DFT results

[DFT-r2SCAN] NaCuUSe3 [Cmcm]: formation energy from the elements = -1.26 eV per atom
[r2SCAN+rVV10] CsSnSbS₃ [P2₁/m]: EFG tensor eigenvalue V_zz for Cs = 9.15 ×10²¹ V/m², electric field gradient asymmetry η at the cesium nucleus = 0.59, abs(C_Q) for Cs = 0.759 MHz, highest ν_NQR(Cs) = 0.157 MHz, EFG tensor eigenvalue V_zz for Sn = -17.0 ×10²¹ V/m², electric field gradient asymmetry η at the tin nucleus = 0.00
[DFT-r2SCAN] Cu₄AuZn [P6/mmm]: unscreened Drude ħω_p = 8.09 eV, first (lowest) plasmon energy = 12.71 eV, plasmonic figure of merit −ε′/ε″ at 633 nm = 1.8, fraction of incident sunlight absorbed by an opaque specimen = 21 %, luminous transmittance T_lum for a 10 nm thin film = 43 %, hyperbolic spectral bandwidth Δ(ħω) = 0.00 eV
[DFT-r2SCAN] LaRh₂Zn₃ [P6/mmm]: La 5d contribution to N(E_F) in states per eV per La atom = 0.93, La 4f contribution to N(E_F) in states per eV per La atom = 0.057, Rh 4d contribution to N(E_F) in states per eV per Rh atom = 0.39, Zn 3d contribution to N(E_F) in states per eV per Zn atom = 0.016